Simulation summary

Task: estimate the PET-OMat-S (machine-learned potential) result for RuAl5 [P-3m1].
Answer: lowest optical phonon at the zone centre (negative if imaginary) 60.61 cm⁻¹